DFT results

- Heusler Ru2CrGe: r2SCAN nearest neighbours (Ru–Cr) 2.58 Å, nearest neighbours (Ru–Ge) 2.58 Å
- Rb2Zn3O4 (space group #15): r2SCAN nearest neighbours (Zn–O) 1.95 Å, nearest neighbours (Rb–O) 2.78 Å
- pyrochlore Nd2Sn2O7: r2SCAN nearest neighbours (Sn–O) 2.07 Å, nearest neighbours (Nd–O) 2.30 Å
- Zn4Si2O7(OH)2·H2O (space group Imm2): r2SCAN nearest neighbours (H–O) 0.97 Å, nearest neighbours (Si–O) 1.62 Å, nearest neighbours (Zn–O) 1.94 Å
- BiCrO3 (space group #62): r²SCAN+U nearest neighbours (Cr–O) 2.00 Å, nearest neighbours (Bi–O) 2.30 Å
- Y4OsBr4 (space group C2/c): r²SCAN+rVV10 nearest neighbours (Y–Os) 2.89 Å, nearest neighbours (Y–Br) 2.95 Å
- Ba2Cu2CoO2S2 (space group #139): r2SCAN nearest neighbours (Co–O) 2.00 Å, nearest neighbours (Cu–S) 2.41 Å, nearest neighbours (Ba–O) 2.74 Å
- RuBr3 (space group #193): r²SCAN+rVV10 nearest neighbours (Ru–Br) 2.50 Å